DFT results

Pb2ZnTe3 (I4/mmm), at 1 GPa; PET-MAD-S 1.6 (machine-learned potential); atomic volume: 31 Å³/atom